Simulation summary

HSE06@PBE predicts that a (11$\bar{2}$0)-oriented InAlN$_2$ surface [P3m1] (slab thickness = 8.3 Å) has an electron affinity of 4.11 eV.

LDA gives a (11$\bar{2}$0)-oriented AlBN$_2$ surface [P3m1] (slab thickness = 7.1 Å) an electron affinity of 2.84 eV.

PBE gives a (11$\bar{2}$0)-oriented ScAlO$_3$ surface [R$\bar{3}$] (slab thickness = 5.1 Å) an electron affinity of 3.04 eV.

PBE predicts that the (11-20) surface of w-BN [P63mc] (3.8 Å film) has an electron affinity of 4.02 eV. In experiments on BN (cubic, F-43m), the electron affinity is -0.3 eV.